First-principles data

With HSE06 ΔSCF on r2SCAN+rVV10 geometries, we obtain for a C atom (bonded to O and Mo; C-O 1.14 Å, C-Mo 2.11 Å; one of 2 alike) of intact adsorbed Mo(CO)6 on bare Si(100), with buckled dimers (p(2×2)) (coverage 0.85 per nm²) (remark: its lab check passed, but had no case like this; at best metastable, as a reacted form is lower; less sure, as electrons probably drifted into a level that the hole pulls down) a C 1s binding energy (referenced to the vacuum level of the adsorbate-free surface, calibrated to one measured line) of 292.85 eV.

With HSE, we obtain for a substitutional copper impurity at the hafnium site (Cu_Hf) in polar orthorhombic HfO2 in Pca21 (remark: a further charge may be stable; this method missed its lab check) a lowest stable net charge of -3 e.

Calculations on P21/c-Hf0.5Zr0.5O2 (lattice-matched to the polar phase's (111) plane under +2% biaxial strain, own minimum-energy orientation, cation disorder from a single Hf16Zr16O64 SQS) with HSE06 on r2SCAN+rVV10 geometries (remark: not checked against measurements) yield a highest occupied level relative to that of the polar Pca2_1 film, aligned at the anions of -0.19 eV and an anion-aligned conduction band edge, with the polar Pca21 film's conduction band edge as zero of -0.18 eV.

With r2SCAN+rVV10, we obtain for the reaction Si-O + NH3 → Si-NH2 + H-O of one molecule with one Si-O bond in amorphous Al2SiO5 (at one 1.66 Å bond picked as typical, with the attacked Si bonded to 4 O, and the leaving O to 1 Si and 2 Al at angles of 106° and 116° to the bond, before the molecule comes) (remark: a learned potential made the glass) a net charge on the attacked Si by Bader partitioning of 3.22 e and a Bader charge of the leaving oxygen of -1.66 e.

Calculations on an O atom (in OH; bonded to H, and to Si of the surface) of reacted HCOOH (split into OH (on Si) and CHO (on Co and Si)) on adsorbate-free (111) surface of CoSi2 with Si/Co/Si as its top three atomic layers (surface concentration Γ = 0.91 nm⁻²) with RPBE ΔSCF on r2SCAN+rVV10 geometries (remark: its lab check passed, but had no case like this; other products may be lower) yield an O 1s BE (vs. EF, one-point calibration to experiment) of 531.25 eV.

Calculations on a substitutional beryllium impurity at the germanium site (Be_Ge) in tetragonal GeSi3 in P-4m2 (alloy with an ordered atomic arrangement) with r²SCAN (remark: may be far off, from a poor partition) yield a Bader charge of the Be atom in charge state -2 of 1.48 e.

Calculations on the gas-phase dissociative electron attachment e⁻ + CuCl(thf) → CuCl⁻ + THF (thf: tetrahydrofuran) with r2SCAN-D4//ωB97X-D3(BJ) (remark: not checked against measurements) yield a thermodynamic energy threshold E_thr at 0 K of 0.04 eV.

Calculations on an O atom (neighbours Ga at 1.84 Å (which has 5 O), Zn at 1.88 Å (4 O), In at 2.09 Å (5 O); 2.75 Å from the defect) at interstitial H (charge -1; as H on metal; nearest metals In at 1.9 Å, In at 1.9 Å, Ga at 3.2 Å, Ga at 3.2 Å and Zn at 3.3 Å) in low-density a-InGaZnO4 model with ρ = 4.75 g·cm⁻³ with HSE06 ΔSCF on r2SCAN geometries (remark: not checked against measurements; a learned potential made the glass; usually not the lowest form at this charge; includes a lasting rearrangement of the glass; without the cell's charged background, about 0.2 eV higher per unit of positive charge) yield an O 1s core-level shift (CLS) from the mean O binding energy in the pristine film of -0.81 eV.

Calculations on a silicon interstitial (Si_i) in alpha-quartz SiO2 in P3221 (net magnetization 0 μB (q = +2), 1 μB (q = +1), metastable geometry for q = +2) with r²SCAN (remark: such energies were too low in their lab check) yield a vertical emission energy for radiative electron capture at charge state +2 of 1.42 eV, a vertical photoionization energy for electron emission from charge state +1 of 6.11 eV, a classical (Franck-Condon) emission energy for radiative hole capture at charge +1 of 0.50 eV and a vertical photoionization energy for hole emission from charge state +2 of 5.18 eV.

Calculations on a free-standing (001) film of 6 cation layers cut from anatase (I41/amd) TiO2 (2×2 cell, with 1 H2O taken up on each face per 57 Å² cell) with one-shot HSE06 on r2SCAN+rVV10 orbitals and geometries (remark: not checked against measurements; these methods wrongly put other TiO2 phases below rutile) yield a total energy minus the energies of bulk rutile (P42/mnm) and isolated H2O at 0 K of 117.9 meV per cation and a bulk transformation energy from rutile (P42/mnm) to the polymorph from which the slab was cut of -90.5 meV per cation.

Calculations on the Σ21 (541)[-111] symmetric tilt grain boundary in CsCl-type IrAl with r2SCAN + Landauer transport (remark: this method missed its lab check on pure metals' clean boundaries; may not be converged) yield a specific resistance of 9.12 fΩ m², a mean electron reflectance of 73.9 % and a ballistic Landauer conductance per unit area of 0.08101 ×10¹⁵ S/m².

Calculations on the reaction AlMe2(OiPr) → AlMe(OiPr)* + Me* (AlMe2(OiPr) = isopropoxodimethylaluminium) at a full inhibitor layer of acetylacetone (enol) (bound by Hacac → C5H7O2* + ½ H2; 2.5 per nm²) on Ru (0001), bare (1.57 nm² supercell, gas pressure 10 Pa) with transition-state theory on optB88-vdW//r2SCAN+rVV10 (remark: not checked against measurements; the inhibitors move aside, over an unknown barrier; with estimated vibrations) yield a log10 of the rate constant from the adsorbed state in s⁻¹ at 250 °C of 2.8.